Computed values

V11Pt in Immm
functional: PET-OMAD-S (machine-learned potential)
ΔH$_{f}$: -0.2 eV/atom

manganese(II) carbodiimide in R-3m, sulfur replacing nitrogen, 1 out of 16
functional: PBEsol
energy of substitution: 2.0 eV

ordered Sn$_{0.5}$Ge$_{0.5}$As$_{2}$Te$_{4}$ in C2/m
functional: PET-OMat-S (machine-learned potential)
remark: doubtful: it includes the strain energy of another functional's geometry
ΔH$_{f}$: -0.1 eV/atom

ordered CdSe$_{0.8}$Te$_{0.2}$ in I-4
functional: PBEsol
bulk modulus: 50 GPa

rubidium palladium oxide Rb$_{2}$PdO$_{2}$ in Immm, (010) facet, film thickness 9.2 Å
functional: LDA
theoretical E$_{g}$: 0.3 eV

intermetallic HfTaFe$_{2}$Ga$_{10}$ in I4/mmm
functional: PBEsol+DMFT
theoretical E$_{g}$: 0.0 eV

intermetallic ZrMnPt$_{2}$ in I4/mmm, silver replacing platinum, 1 out of 16
functional: PBEsol+DMFT
maximum long-time d-shell magnetic moment in the paramagnetic phase: 3.639 Bohr magnetons
maximum equal-time d-shell moment: 3.768 Bohr magnetons

intermetallic Y$_{4}$AuAl$_{3}$ in P4/mmm
functional: PET-MAD-S 1.6 (machine-learned potential)
bulk modulus: 66 GPa

ScTiGe4 in Amm2, (010) surface, 9.3 Å film
functional: BEEF-vdW
vacuum work function: 4.3 eV

BeAs2 in P21/c, neutral As vacancy (site 3 of 4), 48-atom cell
functional: PBEsol
remark: doubtful: the moment doesn't fit the electron count, so bands are partly filled on this k-mesh
theoretical HOMO-LUMO energy gap ΔE$_{HL}$: 0.000 eV

HfSTe in P-3m1, antimony replacing tellurium, 1 out of 8
functional: r²SCAN+D3(BJ)
remark: doubtful
energy of substitution: 1.5 eV

RaSb$_{2}$O$_{6}$(11-20) slab in P-31m, film thickness 8.0 Å
functional: r2SCAN
conduction band minimum below the vacuum level: 4.4 eV

Cs$_{2}$PdTeO$_{6}$(11-20) slab in P-3m1, film thickness 9.6 Å
functional: HSE12s
conduction band minimum below the vacuum level: 3.9 eV

intermetallic RhCo(001) slab in I4$_{1}$/amd, film thickness 12.9 Å
functional: HSE12s
density of states N(E) averaged over approximately E$_{F}$ ± 0.2 eV: 0.360 states/eV per atom
spin polarisation near the Fermi level: -49.92 %
highest spin moment of any atom: 2.592 Bohr magnetons

Sn$_{3}$Se$_{2}$S$_{4}$ in P-1, 2D sheet, 1-layer slab
functional: HSE06@PBE
theoretical E$_{g}$: 2.1 eV

Ac$_{2}$SiBr$_{2}$ in P-3m1, 2D sheet, 2-layer
functional: HISS
theoretical smallest direct gap: 1.035 eV

hafnium aluminum gallium sulfide Hf$_{4}$AlGaS in P-1
functional: PET-OMAD-S (machine-learned potential)
mean atomic volume: 19 Å³ per atom

ordered Sn$_{0.25}$Si$_{0.75}$ in P1, neutral vacancy on the silicon sublattice (site 4 of 6), 32-atom simulation cell
functional: r2SCAN
average nearest-neighbor outward relaxation at the defect site: -0.282 Å
maximum atomic displacement in the host lattice: 0.912 Å

CuGe in P63/mmc, neutral Cu vacancy, 32-atom cell
functional: r2SCAN
density of states N(E) averaged over approximately E$_{F}$ ± 0.4 eV: 0.312 states/eV per atom

zirconium gold germanide ZrAuGe$_{2}$ in P4/mmm, lithium replacing gold, 1 out of 8
functional: HSE06
energy of substitution: -0.2 eV

sodium gallium silicide NaGaSi in P6$_{3}$/mmc, (11-20) facet, film thickness 6.1 Å
functional: HISS
remark: doubtful: it includes the strain energy of another functional's geometry
surface energy per unit area: 1.0 J m-2

Ga$_{2}$AlBAs$_{4}$(11-20) slab in R3m, film thickness 3.9 Å
functional: HSE06
theoretical smallest direct gap: 2.422 eV

Li2BaMnV2O8 in P-3
functional: r2SCAN
highest spin moment of any atom: 4.290 Bohr magnetons

iron hafnium fluoride Fe$_{2}$HfF$_{8}$ in I-42m, (110) facet, film thickness 10.4 Å
functional: PBEsol+U
VBM depth below vacuum: 6.3 eV